Simulation summary

tetragonal P42/nmc HfO2 with Ca and Mo substituting 3.12% and 3.12% of the cations, respectively, stress-free, one quasi-random Hf30CaMoO64 cell | HSE06 (remark: not checked against measurements; the tetragonal cell is distorted, and is tetragonal only on average) | calculated band gap (counting any defect levels): 3.96 eV
antipolar Pbca phase of ZrO2 with La substituted on 6.25% of the cation sites and 1.56% of the O sites vacant for charge compensation, clamped to the polar phase's (111) plane at -3% biaxial strain, in its own lowest orientation, one quasi-random Zr30La2O63 cell | HSE06 on r2SCAN+rVV10 geometries (remark: not checked against measurements) | calculated band gap (counting any defect levels): 4.80 eV
anatase TiO2 with 1 Gd for Ti and 1 interstitial H in 16 formula units, lowest arrangement found, stress-free, space group Pm | HSE06 on r2SCAN+rVV10 geometries (remark: not checked against measurements; 4f levels left out) | calculated band gap: 3.71 eV
tetragonal P42/nmc HfO2 with Si and Ce substituting 6.25% and 6.25% of the cations, respectively, stress-free, one quasi-random Hf28Si2Ce2O64 cell | PBEsol (remark: not checked against measurements; the tetragonal cell is distorted, and is tetragonal only on average) | calculated band gap (counting any defect levels): 2.17 eV
zb-AlN:Zn,Sn with Zn on 4.17% and Sn on 4.17% of cation sites, stress-free, one quasi-random Al44Zn2Sn2N48 cell | HSE06 on r2SCAN+rVV10 geometries (remark: this method missed its lab check) | calculated band gap (counting any defect levels): 3.29 eV
bilayer of MoSiGeN4 (N-Ge-N-Mo-N-Si-N from the bottom) on WSi2N4 in AbBcBbA CbBaBbC stacking, sites lettered from the bottom, anions in capitals, strained to a common lattice | LDA (remark: not checked against measurements) | calculated band gap: 0.79 eV
La- and Cl-doped o-Hf0.5Zr0.5O2 (Pca2₁), La on 6.25% of cation sites and Cl on 3.12% of anion sites, stress-free, one quasi-random Hf15Zr15La2O62Cl2 cell | HSE06 (remark: not checked against measurements) | calculated band gap (counting any defect levels): 5.41 eV
wurtzite AlN with 16.7% Zn and 16.7% Ti on the cation sublattice, (0001) film at -1% biaxial strain, one quasi-random Al32Zn8Ti8N48 cell, lowest unconstrained path found for polarization reversal in 48 formula units | HSE06 on r2SCAN+rVV10 geometries | calculated band gap (at the transition state): 2.12 eV
orthorhombic antipolar Hf0.5Zr0.5O2 (space group No. 61, Pbca) containing titanium on 12.5% of its cation sites, clamped to the polar phase's (001) plane at +2% biaxial strain, in its own lowest orientation, one quasi-random Hf14Zr14Ti4O64 cell | HSE06 on r2SCAN+rVV10 geometries (remark: not checked against measurements) | calculated band gap (counting any defect levels): 4.51 eV
(001)-oriented SrZrO3/BaZrO3 perovskite superlattice, 1 and 1 cation planes in turn, stress-free, space group P21/m | HSE06 on r2SCAN+rVV10 geometries (remark: not checked against measurements; its symmetry isn't settled) | calculated band gap: 4.99 eV
layered hexagonal (held flat) Al0.75Sc0.25N with P on 4.17% of the anion sites, stress-free, one quasi-random Al36Sc12P2N46 cell | PBEsol (remark: the same calculation in HSE06 missed its lab check) | calculated band gap (counting any defect levels): 1.35 eV
perovskite SrTiO3 with 2 Pb for Sr in 8 formula units, one quasi-random cell, stress-free, space group Pm | HSE06 on r2SCAN+rVV10 geometries (remark: not checked against measurements) | calculated band gap: 3.56 eV